Simulation summary

1. 4H-carborundum, carbon divacancy, 4H polytype, charge -1, spin 1/2, on the quasi-cubic site of C and the quasi-cubic site of C, about C1 symmetry, nucleus: Si with 3 C at 1.88 to 1.89 Å, with the most spin: r2SCAN on HSE06 geometries (remark: the isotropic part lacks core polarization) A_iso(²⁹Si) -446 MHz, anisotropic HF interaction constant b for ²⁹Si (defined by A∥ = a + 2b) -45.3 MHz